{"formula": "Ga2Pt2ScSr", "sg": "P-3m1", "xc": "r2SCAN", "density of states within about 0.2 eV of the Fermi level [states/eV per atom]": 0.543, "Drude plasma energy (mean over directions) [eV]": 4.791, "Drude plasma energy (in the basal plane) [eV]": 5.545, "Drude plasma energy (along c) [eV]": 2.715, "resistivity times mean free path, ρλ (mean over directions) [10⁻¹⁶ Ω m²]": 13.69, "resistivity times mean free path, ρλ (in the basal plane) [10⁻¹⁶ Ω m²]": 10.64}
{"formula": "Zn3ZrSc2", "sg": "P4/mmm", "xc": "LDA", "density of states within about 0.2 eV of the Fermi level [states/eV per atom]": 0.974}
{"formula": "PdZnSb2", "sg": "P-3m1", "xc": "r2SCAN+SOC", "density of states within about 0.2 eV of the Fermi level [states/eV per atom]": 0.376, "mean Fermi velocity [10⁵ m/s]": 6.664}
{"formula": "Al4Cu3Ti", "sg": "P4/mmm", "xc": "HSE06", "density of states within about 0.2 eV of the Fermi level [states/eV per atom]": 0.331}